Calculated properties

* Pm3̄m TmMg (111)/R3̄m CdCl₂ (0001) interface: r2SCAN+rVV10 shortest nearest-neighbor distance across the interface 2.42 Å, interface dipole potential step ΔV -1.87 eV
* Cmcm SrSn (010)/F4̄3m ZnSe (110) interface: r2SCAN+rVV10 shortest nearest-neighbor distance across the interface 2.96 Å, interface dipole potential step ΔV -2.11 eV
* Fm3̄m Ag (100)/P4/nmm LaOBr (001) interface: r2SCAN+rVV10 shortest nearest-neighbor distance across the interface 3.17 Å, interface dipole potential step ΔV 0.662 eV
* Fd3̄m ZrMo₂ (110)/Fm3̄m CdF₂ (110) interface: r2SCAN+rVV10 shortest nearest-neighbor distance across the interface 2.05 Å, interface dipole potential step ΔV 0.142 eV
* Pm3̄m ScRh₃ (100)/Fm3̄m CaO (100) interface: r2SCAN+rVV10 shortest nearest-neighbor distance across the interface 2.29 Å, interface dipole potential step ΔV 2.35 eV
* P6₃/mmc Zr₃Al₃C₅ (0001)/Fm3̄m K₂Te (111) interface: r2SCAN+rVV10 shortest nearest-neighbor distance across the interface 3.02 Å, interface dipole potential step ΔV 1.87 eV
* I4/mmm TaNi₂ (001)/P6₃mc GaN (101̄0) interface: r2SCAN+rVV10 shortest nearest-neighbor distance across the interface 1.87 Å, interface dipole potential step ΔV 0.600 eV
* Aea2 Si2CN4(100) on I-42d SiO2(110): r2SCAN+rVV10 shortest nearest-neighbor distance across the interface 1.62 Å
* P63/mcm Ti5Si3(10-10) on Pna21 ZnSiN2(010): r2SCAN+rVV10 shortest nearest-neighbor distance across the interface 2.03 Å, interface dipole potential step ΔV -0.610 eV
* Fm3̄m Al (100)/I4̄2d MgGeAs₂ (110) interface: r2SCAN+rVV10 shortest nearest-neighbor distance across the interface 2.44 Å, interface dipole potential step ΔV -0.178 eV
* P6₃/mmc Sr (0001)/P4/nmm BaHCl (001) interface: r2SCAN+rVV10 shortest nearest-neighbor distance across the interface 3.02 Å, interface dipole potential step ΔV 0.620 eV
* R3̄m PtCoO₂ (011̄2)/P4₂/mnm SnO₂ (100) interface, lattice match 4: r2SCAN+rVV10 shortest nearest-neighbor distance across the interface 1.86 Å, interface dipole potential step ΔV -1.12 eV